Q: What does r²SCAN give for tetragonal Cu3AsS4?
A: The percent change of axes for 1 percent of volume (a) is 0.34 and the percent change of axes for 1 percent of volume (c) is 0.33.

Q: What does r²SCAN give for CoLaSi3 (No. 107)?
A: The percent change of axes for 1 percent of volume (a) is 0.35 and the percent change of axes for 1 percent of volume (c) is 0.29.

Q: What does r2SCAN+U give for CrAlZnO4 (No. 74)?
A: The percent change of axes for 1 percent of volume (a) is 0.36, the percent change of axes for 1 percent of volume (b) is 0.35 and the percent change of axes for 1 percent of volume (c) is 0.29.

Q: What does r2SCAN+U give for VIn3O6 (No. 148)?
A: The percent change of axes for 1 percent of volume (a) is 0.29 and the percent change of axes for 1 percent of volume (c) is 0.43.

Q: What does r²SCAN give for Nb3B2 (No. 127)?
A: The percent change of axes for 1 percent of volume (a) is 0.32 and the percent change of axes for 1 percent of volume (c) is 0.36.

Q: What does r²SCAN give for IrLaGe (No. 109)?
A: The percent change of axes for 1 percent of volume (a) is 0.45 and the percent change of axes for 1 percent of volume (c) is 0.11.

Q: What does r²SCAN give for Cd4OS3 (Pmn21)?
A: The percent change of axes for 1 percent of volume (a) is 0.35, the percent change of axes for 1 percent of volume (b) is 0.33 and the percent change of axes for 1 percent of volume (c) is 0.32.

Task: estimate the r²SCAN result for wurtzite Ge0.5Si0.5 (No. 186).
Answer: percent change of axes for 1 percent of volume (a) 0.34 and percent change of axes for 1 percent of volume (c) 0.32

Task: estimate the r²SCAN result for Mg2BaSi2 (No. 139).
Answer: percent change of axes for 1 percent of volume (a) 0.30 and percent change of axes for 1 percent of volume (c) 0.39

Q: What does r²SCAN give for Ga4MgO7 (No. 15)?
A: The percent change of axes for 1 percent of volume (a) is 0.45, the percent change of axes for 1 percent of volume (b) is 0.29 and the percent change of axes for 1 percent of volume (c) is 0.27.

Task: estimate the r2SCAN+rVV10 result for InHg2AgTe4 (No. 121).
Answer: percent change of axes for 1 percent of volume (a) 0.34 and percent change of axes for 1 percent of volume (c) 0.33

Q: What does r²SCAN give for AlInZnO4 (No. 63)?
A: The percent change of axes for 1 percent of volume (a) is 0.47, the percent change of axes for 1 percent of volume (b) is 0.28 and the percent change of axes for 1 percent of volume (c) is 0.25.